{"compound": "MgN4Zr3", "space_group": "P63/mmc", "method": "DFT (r2SCAN)", "average volume per atom [Å^3/atom]": 11.8}
{"compound": "Cu3Mg2SbO6", "space_group": "C2/m", "system": "(100) surface", "method": "DFT (r2SCAN)", "surface energy per unit area [J m-2]": 1.04}
{"compound": "Ga3Hf4", "space_group": "I-43d", "system": "(332) face", "method": "DFT (r2SCAN)", "surface energy per unit area [J m-2]": 2.04}
{"compound": "HfN2Zn", "space_group": "P3m1", "method": "hybrid DFT (HSE06)", "calculated smallest direct band-gap energy Eg,dir [eV]": 3.78, "calculated E_gap with SO coupling [eV]": 3.31}
{"compound": "CaO4Sr3", "space_group": "Pm-3m", "system": "H in an interstitial position", "method": "the study of a defect in DD-RSH-CAM (on r2SCAN's structures)", "acceptor charge transition level (CTL) of the defect above EV in DD-RSH-CAM [eV]": 4.58, "depth of the deepest CTL from the closest band edge (DD-RSH-CAM functional) [eV]": 1.94, "depth of the hydrogen interstitial donor level below the conduction band edge, from DD-RSH-CAM [eV]": 1.94}
{"compound": "Rb2NaInF6", "space_group": "Fm-3m", "method": "DFT (r2SCAN)", "bulk modulus [GPa]": 45}
{"compound": "DyNaS2", "space_group": "R-3m", "method": "r2SCAN+rVV10", "average volume per atom [Å^3/atom]": 22.2}
{"compound": "N3V12W", "space_group": "R-3", "method": "DFT (r2SCAN)", "E_f [eV atom⁻¹]": -0.59}
{"compound": "HfZr3Ti5", "space_group": "P-6m2", "system": "(10-13) surface", "method": "DFT (r2SCAN)", "remark": "on the ZrTi2 side of (10−13), next to Ti and Zr", "final-state energy for CH4 dissociation onto adjacent sites (r2SCAN) [eV]": -1.43}
{"compound": "AgGaTe3Zn", "space_group": "Cm", "method": "r2SCAN+rVV10", "net magnetic moment μ [μ_B/atom]": 0.00}
{"compound": "P2Ru2Y", "space_group": "I4/mmm", "method": "DFT (r2SCAN)", "net magnetic moment μ [μ_B/atom]": 0.00}
{"compound": "vanadium(V) oxide (V2O5)", "space_group": "C2/m", "system": "scheme: MBD-FI, parts: layers", "method": "HSE06 without dispersion (on r2SCAN+D4's structures)", "HSE06 interlayer binding energy without van der Waals correction [meV/Å^2]": -3.2}
{"compound": "CoGeNi", "space_group": "P63/mmc", "method": "DFT (r2SCAN)", "bulk modulus [GPa]": 181}
{"compound": "NaNi4O15Sr6", "space_group": "R32", "method": "DFT (r2SCAN)", "average volume per atom [Å^3/atom]": 12.5}
{"compound": "CaTe2Tl2", "space_group": "P-3m1", "method": "r2SCAN+rVV10", "density ρ [g/cm^3]": 6.64, "decomposition energy (negative if stable) [meV/atom]": 48, "cohesive energy per atom [eV atom⁻¹]": 3.30}
{"compound": "RbTlCa2Re2O10", "space_group": "P4/nmm", "method": "DFT (r2SCAN)", "dominant facet family's share of the equilibrium crystal shape (ECS) area [%]": 68, "particle flatness (Wulff model)": 5.18, "elongation of the equilibrium crystal shape": 1, "formation energy ΔEf for a 5 nm crystallite [eV atom⁻¹]": -2.176}
{"compound": "BeMoO4", "space_group": "I-4", "method": "G0W0 with the Bethe-Salpeter equation (from r2SCAN)", "remark": "estimated for the indirect exciton, with the direct one at 4.48 eV", "calculated optical gap E_opt from G_0W_0 plus the Bethe-Salpeter equation [eV]": 4.30}
{"compound": "CsSc5Zr2Te12", "space_group": "C2/m", "method": "r2SCAN+rVV10", "density ρ [g/cm^3]": 4.90, "decomposition energy (negative if stable) [meV/atom]": 33, "cohesive energy per atom [eV atom⁻¹]": 4.52}
{"compound": "Al2GaSe3", "space_group": "P-3c1", "method": "r2SCAN+D4", "bulk modulus [GPa]": 29}
{"compound": "Ag2TeO3", "space_group": "P21/c", "method": "DFT (r2SCAN)", "bulk modulus [GPa]": 38}
{"compound": "AlLaRu", "space_group": "P4/nmm", "method": "DFT (r2SCAN)", "bulk modulus [GPa]": 69}
{"compound": "Al2CaGd2Li4N6", "space_group": "C2/m", "method": "hybrid DFT (HSE06)", "calculated smallest direct band-gap energy Eg,dir [eV]": 3.19, "calculated E_gap with SO coupling [eV]": 3.16}
{"compound": "Na22Sb7S31", "space_group": "P2", "system": "(010) surface", "method": "DFT (r2SCAN)", "remark": "may be polar", "surface energy per unit area [J m-2]": 0.25}
{"compound": "CuP15", "space_group": "P-1", "method": "DFT (r2SCAN)", "density ρ [g/cm^3]": 2.49, "cohesive energy per atom [eV atom⁻¹]": 3.47}